DFT results

According to r²SCAN, intermetallic ZrCu4Zn4 in No. 139 has a worst-axis ρ_0λ of 17.3 ×10⁻¹⁶ Ω m².
According to r²SCAN, BaSr2LaPt in P4/mmm has a hyperbolic bandwidth of 0.00 eV and an average interband ε₂ between 800 and 2500 nm of 24.